DFT results

RuNi₂Ca₄C₅ in No. 5 / r²SCAN / incompressibility 86 GPa
Al₂Sr₃Si₂ in No. 71 / r²SCAN / incompressibility 46 GPa
Au₂Pt₃ in No. 166 / r²SCAN / incompressibility 213 GPa
CoTaSi in No. 62 / r2SCAN+rVV10 / incompressibility 258 GPa
Mn₅As₄ in No. 36 / r²SCAN / incompressibility 70 GPa
Ru₂BiO₆ in No. 162 / r²SCAN / incompressibility 145 GPa
Ni₂SbTe in No. 187 / r2SCAN+rVV10 / incompressibility 119 GPa
GaNi₆As in No. 123 / r²SCAN / incompressibility 208 GPa
Mo₂TiC₂ in No. 15 / r²SCAN / incompressibility 243 GPa
Heusler MnNi₂Sb / r²SCAN / incompressibility 149 GPa
WHfO₄ in No. 141 / r2SCAN+U / incompressibility 287 GPa
GaZn₃Ba₄ in No. 25 / r²SCAN / incompressibility 24 GPa
CoFe₄Th in No. 187 / r²SCAN / incompressibility 137 GPa
SnSbSe₃ in No. 160 / r2SCAN+rVV10 / incompressibility 39 GPa
Bi₂CrTi₄ in No. 140 / r²SCAN / incompressibility 72 GPa
MAX-phase AlCr₂C / r²SCAN / incompressibility 167 GPa; vs experiment: bulk modulus 138 GPa (sound velocities)